We ran a collision-limit estimate on ωB97M-V//PBE0-D3(BJ) on the gas-phase reaction BH2(NMe2) → BH(NMe2) + H (remark: not checked against measurements) and found that its upper-limit estimate of log10(k∞ / s⁻¹) at T = 200 °C is -32.5, its upper-limit estimate of log10(k∞ / s⁻¹) at T = 300 °C is -23.8 and its upper-limit estimate of log10(k∞ / s⁻¹) at T = 400 °C is -17.7.
When the gas-phase reaction LaCl3 → LaCl2 + Cl is calculated with a collision-limit estimate on r²SCAN-D4//PBE0-D3(BJ) (remark: not checked against measurements), the upper-limit estimate of log10(k∞ / s⁻¹) at T = 200 °C is -40.6, the upper-limit estimate of log10(k∞ / s⁻¹) at T = 300 °C is -30.6 and the upper-limit estimate of log10(k∞ / s⁻¹) at T = 400 °C is -23.5.
We ran a collision-limit estimate on ωB97M-V//PBE0-D3(BJ) on the gas-phase reaction HfCl4(NH3) → HfCl4 + NH3 (remark: not checked against measurements) and found that its upper-limit estimate of log10(k∞ / s⁻¹) at T = 200 °C is 6.4, its upper-limit estimate of log10(k∞ / s⁻¹) at T = 300 °C is 8.2 and its upper-limit estimate of log10(k∞ / s⁻¹) at T = 400 °C is 9.4.
When the gas-phase reaction Ir(allyl)(chd) → Ir(chd) + allyl (chd: 1,3-cyclohexadiene) is calculated with a collision-limit estimate on ωB97M-V//PBE0-D3(BJ) (remark: not checked against measurements), the upper-limit estimate of log10(k∞ / s⁻¹) at T = 200 °C is -24.9, the upper-limit estimate of log10(k∞ / s⁻¹) at T = 300 °C is -17.0 and the upper-limit estimate of log10(k∞ / s⁻¹) at T = 400 °C is -11.5.
We ran a collision-limit estimate on r²SCAN-D4//PBE0-D3(BJ) on the gas-phase reaction TeCl(NHtBu) → TeCl + NHtBu (remark: not checked against measurements; spin-orbit coupling is treated only roughly) and found that its upper-limit estimate of log10(k∞ / s⁻¹) at T = 200 °C is -4.2, its upper-limit estimate of log10(k∞ / s⁻¹) at T = 300 °C is -0.2 and its upper-limit estimate of log10(k∞ / s⁻¹) at T = 400 °C is 2.6.
We ran a collision-limit estimate on PBE0-D3(BJ) on the gas-phase reaction WO2Cl2 → WO2Cl + Cl (remark: not checked against measurements) and found that its upper-limit estimate of log10(k∞ / s⁻¹) at T = 200 °C is -31.6, its upper-limit estimate of log10(k∞ / s⁻¹) at T = 300 °C is -23.1 and its upper-limit estimate of log10(k∞ / s⁻¹) at T = 400 °C is -17.1.
When the gas-phase reaction Hf(tBu)4 → Hf(tBu)3 + tBu is calculated with a collision-limit estimate on ωB97M(2)//PBE0-D3(BJ) (remark: not checked against measurements; the functionals disagree widely), the upper-limit estimate of log10(k∞ / s⁻¹) at T = 200 °C is -11.2, the upper-limit estimate of log10(k∞ / s⁻¹) at T = 300 °C is -5.5 and the upper-limit estimate of log10(k∞ / s⁻¹) at T = 400 °C is -1.5.
We ran a collision-limit estimate on ωB97M(2)//PBE0-D3(BJ) on the gas-phase reaction Ti(NMe2)3(Me-amd) → Ti(NMe2)3 + Me-amd (Me-amd: N,N'-dimethylacetamidinato) (remark: not checked against measurements) and found that its upper-limit estimate of log10(k∞ / s⁻¹) at T = 200 °C is -23.4, its upper-limit estimate of log10(k∞ / s⁻¹) at T = 300 °C is -15.8 and its upper-limit estimate of log10(k∞ / s⁻¹) at T = 400 °C is -10.4.